First-principles data

At the HSE06 on r2SCAN geometries level, Zn$_2$SnO$_4$ (P$_{4122}$) doped to 3.1×10²¹ cm⁻³ with Ce on the Zn sublattice (12.5% of sites) (periodic array of neutral dopants, site beside 4 O, at the undoped r2SCAN lattice, no spin-orbit coupling) (remark: not checked against measurements; unreliable, as the coarse k-mesh may polarize the carriers falsely) shows a spin splitting of the valence band edge (minority minus majority) of 0.002 eV and a spin splitting of the conduction band edge (minority minus majority) of 0.026 eV.
According to r2SCAN+rVV10 with spin–orbit coupling, isolated Li adatom on an unsupported 1T-HfS$_2$ monolayer (remark: a shallow level, mostly set by the cell's size; depends on the cell's size; such values missed their lab check) has a transition level above valence band (+1/0) of 1.34 eV, a transition level below conduction band (+1/0) of 0.22 eV and a transition level relative to the vacuum level (+1/0) of -5.30 eV.